Calculated properties

JBW-type silicon(IV) oxide
functional: PBEsol
theoretical widest gap near the Fermi level: 5.484 eV
theoretical gap between filled and empty levels: 5.484 eV
observed: SiO2 (quartz, P3121): band gap = 9.0 eV (approximate)

CoS4Zr2 (0 1 0) [Cm], thickness t = 3.6 Å
functional: PBEsol
theoretical band gap: 0.17 eV

Cu9In2Ti [R-3m], Pb(In), 1/8 substitution
functional: r2SCAN
density of states within about 0.4 eV of the Fermi level: 0.491 states/eV per atom

CoRh2S4 [Fd-3m]
functional: BLYP
density of states within about 0.4 eV of the Fermi level: 0.624 states/eV per atom

CuPtSb [F-43m], (110) surface, 10.7 Å film
functional: r2SCAN
surface energy: 0.93 J/m²

InTaOBr4 [C2]
functional: HSE06
remark: doubtful: it includes the strain energy of another functional's geometry
formation energy: -1.37 eV per atom

ordered Si0.375Ge0.625 [Amm2]
functional: GFN1-xTB (tight binding)
highest zone-centre vibration of the computed cell: 342.8 cm⁻¹
energy of mixing from Si and Ge in the I4/mmm structure: -50.67 meV/atom

Ga2In2S3Se [Fmm2]
functional: LDA
remark: doubtful: it includes the strain energy of another functional's geometry
energy of mixing from InGaSe2 and InGaS2 in the I4/mcm structure: 3.041 meV/atom

AgPd5Y2 [I4/mmm], Cu(Ag), 1/4 substitution
functional: PBEsol
remark: doubtful
density of states within about 0.4 eV of the Fermi level: 0.177 states/eV per atom

ordered Cs0.8K0.2H, thin film exposing the (11-20) face, ≈9-Å-thick layer, indices in the ordered crystal's lattice basis
functional: HSE06
electron affinity: 0.69 eV

In6La5Sr (0 0 1) [Immm], thickness t = 8.3 Å
functional: BLYP
remark: doubtful: it includes the strain energy of another functional's geometry
surface energy: 0.57 J/m²

ordered Cd0.75Hg0.25Te [Pmm2], Zn(Cd) (site 2 of 2), 1/12 substitution
functional: GW (G₀W₀@r²SCAN)
theoretical widest gap near the Fermi level: 0.937 eV
theoretical gap between filled and empty levels: 0.937 eV
observed: Cd0.75Hg0.25Te (alloy, F-43m): optical gap = 1.03 eV (film, electrodeposited, annealed at 300 C, optical absorption)